Simulation summary

When monoclinic BaNpMoO6 in #5 is calculated with r2SCAN+U, the volume is 16.7 Å³/atom.
When monoclinic Na3CeSb2S6 in #12 is calculated with r2SCAN, the formation energy is -1.20 eV/atom.
When Co5Ni6Pt in Cmmm is calculated with r2SCAN, the site moments (Pt) is 0.36 μB.
We ran r2SCAN+U on triclinic Cu2CrTi3(PO4)6 in #1 and found that its magnetic moment is 0.06 μB/atom.